DFT results

| compound | space group | system | method | result | measured |
|---|---|---|---|---|---|
| Pd8In3Sn | P-6m2 | at 8 GPa | PBE | volume per atom 16 Å³ per atom | - |
| tantalum(IV) carbide | P6_3/mmc | - | r²SCAN | D(E) averaged from about 0.2 eV below to about 0.2 eV above EF 0.423 states/eV per atom | - |
| SnGe6SeTe6 | Cm | +1.5% uniaxial strain along [100] | HSE06@PBE | calculated minimum direct band gap 0.662 eV | - |
| copper indium selenide | R3m | -2.25% biaxial strain in the (10-10) plane | PBE | calculated Eg 0.0 eV | unstrained CuInSe2 (chalcopyrite, I-42d): band gap = 1.04 eV (300 K) |